Computed values

## V2Nb2GeSi in No. 99
optB86b-vdW results
mean atomic volume: 15.1 Å³ per atom

## AlPtTa in No. 107
r2SCAN results
density of states N(E) averaged over approximately EF ± 0.2 eV: 0.298 states/eV per atom
⟨vF⟩: 4.504 10⁵ m/s
directionally averaged bare plasma frequency: 3.680 eV
in-plane Drude plasma frequency: 3.723 eV
c-axis Drude plasma frequency: 3.592 eV
ρ × λ (directional average): 20.33 10⁻¹⁶ Ω m²

## GeGa2O4 in No. 40
PBEsol results
mean atomic volume: 14.6 Å³ per atom

## HgCd2SSe2 in No. 156
PBEsol+D3(BJ) results
ΔHf: -0.42 eV atom⁻¹

## AlIn4Ir4B in No. 12
HSE12s+SOC results
remark: doubtful: the cell and its end members may not have kept one structure
mixing energy relative to Ir2In2B and Ir2In2Al in the Immm structure: -28.57 meV per atom

## Zr4HfSe10 in No. 164
rVV10 results
remark: doubtful: the gap is so narrow that the bands may be inverted
conduction-band effective mass: 0.49 mₑ

## VRuTaO6 in P42nm
MACE-MPA-0 (machine-learned potential) results
remark: without LO-TO splitting
highest optical phonon frequency at Γ: 752 cm-1

## alpha-Ti in No. 194
r2SCAN results
basal-plane resistivity scaling figure of merit (ρ0λ): 13.04 10⁻¹⁶ Ω m²
ρ0 × λ (∥ c): 10.59 10⁻¹⁶ Ω m²

## Ir7Mo in No. 225
rSCAN results
density of states N(E) averaged over approximately EF ± 0.2 eV: 0.792 states/eV per atom

## RuGa2 in Fddd
LDA results
mean atomic volume: 13.6 Å³ per atom

## ZnAu2LaGe2 in No. 164
SevenNet-0 (machine-learned potential) results
remark: doubtful: it relaxed to a cell whose proportions differ from the given one's by over 8%
elastic stiffness c11: 91.42 GPa
elastic stiffness c12: 74.29 GPa
elastic stiffness c13: 67.87 GPa
elastic stiffness c33: 95.31 GPa
elastic stiffness c44: -42.12 GPa

## Bi2In2NiAg in No. 22
PBEsol results
mean atomic volume: 22.0 Å³ per atom

## Cr3NbC4 in No. 221
HSE06 results
calculated bandgap energy: 0.00 eV

## Ru2Pt in P-6m2
PET-OMat-S (machine-learned potential) results
remark: without LO-TO splitting
highest optical phonon frequency at Γ: 279 cm-1

## Ca5Se4Te in No. 87
PBEsol results
mean atomic volume: 26.5 Å³ per atom

## Zn2Mg4S4TeSe in No. 8
HSE06 results
hole eff. mass (directional harmonic avg.): 0.675 mₑ
isotropic shear modulus μ (Hill approximation): 21.80 GPa
Young's modulus E in the Hill approximation: 58.02 GPa
ω_max(Γ) of the simulation cell: 349.2 cm-1
mixing energy relative to Mg2ZnS2Se and Mg2ZnS2Te in the Cmc21 structure: 4.317 meV per atom
Poisson's ratio (Voigt–Reuss–Hill average): 0.331